DFT results

KUCuS₃ [Cmcm], +0.5% uniaxial strain along [001] by AM05 => net magnetization 0.33 Bohr magnetons per atom